{"compound": "Au-Ag compound AuAg", "space_group": "#141", "system": "optimized from an orthorhombic Fddd starting geometry", "method": "DFT (r2SCAN)", "DOS within ~0.2 eV of EF [states/eV per atom]": 0.249, "average vF [10⁵ m/s]": 12.60, "isotropic shear modulus μ (Hill approximation) [GPa]": 28.96, "VRH-averaged elastic modulus E [GPa]": 80.78, "single-crystal elastic constant C11 [GPa]": 151.7, "single-crystal elastic constant C12 [GPa]": 111.9}
{"compound": "Pb2IrBiO6", "space_group": "R-3", "method": "DFT (LDA)", "DOS within ~0.2 eV of EF [states/eV per atom]": 0.506}
{"compound": "uranium copper arsenide (UCu2As2)", "space_group": "#164", "method": "DFT (r2SCAN)", "DOS within ~0.2 eV of EF [states/eV per atom]": 0.422, "spin polarization around the Fermi energy [%]": 64.72, "highest spin moment of any atom [μ_B]": 2.208}
{"compound": "Ba-Ag-Al compound BaAgAl6", "space_group": "#123", "method": "hybrid DFT (HSE06)", "DOS within ~0.2 eV of EF [states/eV per atom]": 0.223}